* gas-phase reaction MoPhF5 → MoF5 + Ph: PBE0-D3(BJ) Mo-C distance to the leaving ligand in the reactant 2.106 Å, total Wiberg-Mayer bond order to the leaving ligand 0.87, relaxed force constant of the bond that breaks 179 N/m, Bader charge on the leaving ligand in the reactant -0.07 e, electronic dissociation energy to unrelaxed fragments 252 kJ/mol
* gas-phase reaction Mo(CO)5(SMe2) → Mo(CO)4(SMe2) + CO: PBE0-D3(BJ) Mo-C distance to the leaving ligand in the reactant 2.047 Å, total Wiberg-Mayer bond order to the leaving ligand 0.81, relaxed force constant of the bond that breaks 202 N/m, Bader charge on the leaving ligand in the reactant -0.25 e, electronic dissociation energy to unrelaxed fragments 187 kJ/mol
* gas-phase reaction Mo(CF3)F5 → MoF5 + CF3: PBE0-D3(BJ) Mo-C distance to the leaving ligand in the reactant 2.222 Å, total Wiberg-Mayer bond order to the leaving ligand 0.68, relaxed force constant of the bond that breaks 190 N/m, Bader charge on the leaving ligand in the reactant -0.19 e, electronic dissociation energy to unrelaxed fragments 157 kJ/mol
* gas-phase reaction Mo(CO)6 → Mo(CO)5 + CO: PBE0-D3(BJ) Mo-C distance to the leaving ligand in the reactant 2.051 Å, total Wiberg-Mayer bond order to the leaving ligand 0.79, relaxed force constant of the bond that breaks 205 N/m, Bader charge on the leaving ligand in the reactant -0.22 e, electronic dissociation energy to unrelaxed fragments 192 kJ/mol
* gas-phase reaction MoCpMe(CO)3 → MoCp(CO)3 + Me: PBE0-D3(BJ) Mo-C distance to the leaving ligand in the reactant 2.298 Å, total Wiberg-Mayer bond order to the leaving ligand 0.63, relaxed force constant of the bond that breaks 142 N/m, Bader charge on the leaving ligand in the reactant -0.26 e, electronic dissociation energy to unrelaxed fragments 243 kJ/mol